DFT results

PBE0-D3(BJ)/SMD//B3LYP-D4 run on aqueous cleavage of the Zn-O bond of Zn(OH)(H2O)2-OZn(OH)(H2O)2 (a cluster model of an oxide of In, Ga, Zn or Sn, such as IGZO or ITO) by two HF, 3 further explicit waters, etchant at 1 mol/L, its parts already together, a path on which the metal first binds the new group (remark: this method missed its lab check; the metal has fewer neighbors than in many solids, so may react far more easily than its film; the metal may hold too few waters; ωB97M-V's barriers on metals are below measured ones; forms with a further bridge, which can be much lower, were left out) finished: ΔG‡(25 °C, largest rise from reactants or any earlier minimum, incl. off-path) = 38.1 kJ mol⁻¹, log10 of the Eyring rate constant per bond (s⁻¹) at 25 °C and 1 M preassociated etchant = 6.1
ωB97M-V/SMD//B3LYP-D4 run on the aqueous cleavage of the Si-N bond of Si(NHSiH3)2(OH)-NHSiH3 (a cluster model of silicon nitride) by water (helped by NH4⁺), 3 further explicit waters, etchant at 1 mol/L, an alternative to the lowest path found, associative path (remark: this method missed its lab check; ωB97M-V's Si-N barriers are far below those from measured etch rates) finished: Gibbs free energy barrier at 25 °C (largest rise from the reactants or any preceding minimum) = 93.2 kJ mol⁻¹